Calculated properties

compound	space group	system	theory	remark	result
Al6As5Sb	#25	point defect Ge_Al (site 1 of 4), 1 in 12	DFT (PBEsol)	-	computed largest energy gap near the Fermi level 0.431 eV; computed energy gap between occupied and unoccupied states 0.000 eV
Ga2NiBa(11-20)	#166	8.3 Å film	r2SCAN+SOC	-	surface energy σ 0.84 J/m^2
Pd3Pt12Ru	#123	point defect Au_Pt (site 4 of 5), 1 in 24	WC	doubtful: it includes the strain energy of another functional's geometry	ΔE_sub 0.51 eV
CoNi5	P4/mmm	(110) surface, 3.5 Å film	DFT (PBEsol)	-	mean nearest-neighbour distance 2.351 angstrom; film thickness (nucleus to nucleus) 1.621 angstrom; minimum nearest-neighbour distance 2.312 angstrom
TlGaSe2	I4/mcm	-	GW (G0W0@PBE)	-	computed direct band gap 1.068 eV
MoW2Ta	#99	-	EAM (force field)	-	lowest optical-branch frequency at the BZ center (negative for an imaginary mode) 117.4 1/cm
CdSc2Se4	#141	point defect Ti_Sc, 1 in 8	DFT (PBEsol)	doubtful: the moment doesn't fit the electron count, so bands are partly filled on this k-mesh	net spin magnetisation per cell 0.889 Bohr magnetons; largest local spin magnetic moment μ_spin 0.616 Bohr magnetons
AlZnCuNi	#99	-	DFT (PBEsol)	-	lowest optical-branch frequency at the BZ center (negative for an imaginary mode) 158.1 1/cm